DFT results

Formula, Symmetry, System, Method, Remark, "Defect–dislocation interaction energy, attraction counted as positive, Fermi energy 0.14 eV above the valence band edge [eV]", "Defect–dislocation interaction energy, attraction counted as positive, Fermi energy 0.73 eV above the valence band edge [eV]"
Si, Fd-3m, "interstitial La at the 30° Shockley partial, Burgers vector 1/6⟨112⟩, line along ⟨110⟩, glide plane (111), core structure: glide set, with its core atoms paired along the line, one defect per 15.4 Å of line", r2SCAN, this method missed its lab check, 3.59, 3.21